Calculations on a (11-20)-oriented SrSbAsO₆ surface in P312, #149 (5.1 Å thick) with SCAN+rVV10 (remark: doubtful: it includes the strain energy of another functional's geometry) yield a surface energy per unit area of 1.11 J/m^2.
Calculations on the (110) surface of Sc2ZrPd3 in P4/mmm (4.6 Å film) with PBEsol yield a surface energy per unit area of 1.37 J/m^2.
Calculations on a (110)-oriented Pt₃Ag₇ surface in Pmm2, #25 (6.9 Å thick) with PBEsol yield a surface energy per unit area of 1.25 J/m^2.
With r2SCAN+SOC, we obtain for a (10-10)-oriented LaPd₂Ga surface in P6₃/mmc, #194 (11.4 Å thick) (remark: doubtful: it includes the strain energy of another functional's geometry) a surface energy per unit area of 1.43 J/m^2.